Calculated properties

| Compound | Space group | Theory | Hydrogen adsorption energy predicted by a machine-learning interatomic potential on a structure optimised by the potential rather than by DFT [eV] | E_ads of OH (MLIP energy and geometry, no DFT relaxation) [eV] | MLIP adsorption energy of H relative to that of OH (MLIP-relaxed structure, no DFT relaxation) [eV] |
|---|---|---|---|---|---|
| VMo3C3 (100) | Pm-3m, no. 221 | learned potential, on a structure that it relaxed and DFT didn't | -0.75 | -0.50 | -0.25 |